Calculated properties

According to r²SCAN with semicore states, an In atom (bonded to 6 O at 2.06 to 2.36 Å) in non-crystalline InGaZnO4 formed by cooling at 3 kelvin per picosecond (defect-free, quenched sample 3) (remark: such values missed their lab check, which had only other elements; a learned potential made the glass; the sign means little, as η is near 1) has a quadrupole coupling constant C_Q of ¹¹⁵In of 166 MHz.